Calculated properties

* clean RuAl(110), As atom (in AsH; bonded to H, and to 2 Ru and Al of the surface) of reacted AsH3 (split into AsH (on Al and Ru) and 2 × H (on Ru)), adsorbed at an areal density of 1.00/nm²: PBEsol ΔSCF on r2SCAN+rVV10 geometries (remark: its lab check passed, but had no case like this; its calibration, in a metal, may not carry over; other products may be lower) As 3d5/2 binding energy (referenced to the Fermi level, calibrated to one measured line) 40.62 eV
* clean GaAs(110), surface As atom (bonded to H and 3 Ga; 0.4 Å below the adsorbate-free surface's top heavy atom) beside reacted HCl (split into Cl (on Ga) and H (on As)), adsorbed at an areal density of 0.74/nm²: r2SCAN ΔSCF on r2SCAN+rVV10 geometries (remark: its lab check passed, but had no case like this; its calibration, in a metal, may not carry over; other products may be lower) As 3d5/2 BE (vs. E_vac of the adsorbate-free surface, one-point calibration to experiment) 46.53 eV